First-principles data

Compound	Space group	Functional	Formation energy from the elements [eV per atom]
B2LaLuO6	R-3	HSE06	-3.20
BaGe2PPt	I4mm	r2SCAN	-0.72
GaGeTe2	P3m1	r²SCAN+D4	-0.20
BaLiP	P6_3/mmc	PBE	-0.95